Simulation summary

Q: What does DFT-r2SCAN give for rhombohedral Sn2PbSi (space group R3m) (fixed Sn2GeSi cell)?
A: The mean density of states in a window of roughly ±0.2 eV centred on EF is 0.054 states/eV per atom.

Task: estimate the DFT (LDA) result for tetragonal Mn2Pd3Ni3 (space group P-4m2).
Answer: mean density of states in a window of roughly ±0.2 eV centred on EF 1.050 states/eV per atom, electron spin polarization in an energy window around EF 7.76 % and highest spin moment of any atom 3.327 μB